DFT results

| compound | system | theory | remark | result |
|---|---|---|---|---|
| polar orthorhombic (Pca21) HfO2 with Yb on 6.25% of the cation sites and compensating vacancies on 1.56% of the O sites | stress-free, one quasi-random Hf30Yb2O63 cell, lowest unconstrained path found for polarization reversal in 32 formula units | r²SCAN+rVV10 | 4f levels left out | volume per cation site (at the transition state) 33.13 Å³; computed band gap (at the transition state) 3.79 eV |
| Fe-doped, O-deficient tetragonal Hf₀.₅Zr₀.₅O₂ (P42/nmc) with Fe on 12.5% of cation sites and compensating vacancies on 3.12% of O sites | cell and ions relaxed to zero stress, single Hf₁₄Zr₁₄Fe₄O₆₂ SQS cell | r²SCAN+rVV10 | the tetragonal cell is distorted, and is tetragonal only on average | volume per cation site 33.00 Å³; net spin moment of the cell (from a start with parallel spins) 20 μB |
| Sc-substituted AlN in the layered hexagonal phase, kept flat, with Sc at 41.7% cation-site occupancy | ε_xx = ε_yy = +1% referred to the wurtzite phase's (0001) plane, one SQS realization, Al₂₈Sc₂₀N₄₈ | r²SCAN+rVV10 | - | volume per cation site 21.48 Å³; c/a ratio 1.330; mean in-plane stress (positive if tensile) -17.1 GPa |
| Pca2₁ HfO₂ with 3.12% Ca on cation sites, compensated by vacancies on 1.56% of O sites | ε = +2% (biaxial), (111) film, Hf₃₁CaO₆₃ SQS supercell, uniform P reversal, oxygen moving across the cation planes via a Pbcm structure | r²SCAN+rVV10 | - | volume per cation site (at the transition state) 33.47 Å³; computed band gap (at the transition state) 4.00 eV |